Crystal, Symmetry, Functional, Bulk elastic modulus [GPa]
CuSr₂Ba, #99, DFT (PBEsol), 17